C-alloyed polar Pca2₁ Hf0.5Zr0.5O2 with C on 6.25% of cation sites, unstressed, one Hf15Zr15C2O64 SQS, uniform polarization inversion, polar → tetragonal → reversed polar by r²SCAN (remark: not checked against measurements; the tetragonal structure is distorted) -> ΔE_sw (switching barrier) 120.6 meV per formula unit, energy offset of the reversed-polarization state from the starting state, without dopant migration -3.0 meV per formula unit, half the switched polarization along c 48.8 μC/cm2
wurtzite GaN with As on 8.33% of the anion sites, stress-free, Ga48N44As4 cell, lowest unconstrained path found for polarization reversal in 48 formula units by r²SCAN+rVV10 (remark: not checked against measurements) -> ΔE_sw (switching barrier) 120.2 meV per formula unit
Ba-substituted polar orthorhombic ZrO2 with Ba on 3.12% of cation sites and 1.56% of the O sites vacant to compensate it, ε = -1% (biaxial), (001) film, Zr31BaO63 SQS supercell, uniform P reversal, spacer and polar layers trading places by r²SCAN (remark: not checked against measurements) -> ΔE_sw (switching barrier) 57.2 meV per formula unit, energy offset of the reversed-polarization state from the starting state, without dopant migration 31.3 meV per formula unit, half the switched polarization along c 50.0 μC/cm2
Ca-substituted polar orthorhombic ZrO2 with Ca on 3.12% of cation sites and 1.56% of the O sites vacant to compensate it, (111) film, 0% biaxial strain, Zr31CaO63 SQS cell, homogeneous polarization switching via the tetragonal phase by LDA (remark: not checked against measurements) -> ΔE_sw (switching barrier) 28.4 meV per formula unit, energy offset of the reversed-polarization state from the starting state, without dopant migration 13.3 meV per formula unit, half the switched polarization along c 50.9 μC/cm2
Ce-alloyed polar Pca2₁ ZrO2 with Ce on 6.25% of cation sites, (001) film, 0% biaxial strain, Zr30Ce2O64 SQS cell, homogeneous polarization switching via the tetragonal phase by GGA-PBEsol (remark: not checked against measurements) -> ΔE_sw (switching barrier) 33.2 meV per formula unit, energy offset of the reversed-polarization state from the starting state, without dopant migration 2.4 meV per formula unit, half the switched polarization along c 51.4 μC/cm2
polar orthorhombic HfO2 doped with 12.5% Ce (cation-site basis), dopant-ordered by filling adjacent cation planes perpendicular to the Pca2_1 c axis in turn, uniform switching with interconversion of polar and spacer layers, Hf28Ce4O64 supercell, no external stress by r²SCAN+rVV10 (remark: not checked against measurements; another path to the same state is lower) -> ΔE_sw (switching barrier) 71.2 meV per formula unit
HfO2 (polar orthorhombic, No. 29) doped with Lu and Ta on 3.12% and 3.12% of the cation sites respectively, zero external stress, single Hf30LuTaO64 SQS cell, lowest-lying free (unconstrained) switching path found, 32-f.u. cell by r²SCAN (remark: not checked against measurements) -> ΔE_sw (switching barrier) 63.7 meV per formula unit
In-substituted polar orthorhombic Hf0.5Zr0.5O2 with In on 12.5% of cation sites and 3.12% of the O sites vacant to compensate it, zero external stress, single Hf14Zr14In4O62 SQS cell, lowest-lying free (unconstrained) switching path found, 32-f.u. cell by HSE06 on r²SCAN+rVV10 geometries (remark: not checked against measurements) -> ΔE_sw (switching barrier) 23.3 meV per formula unit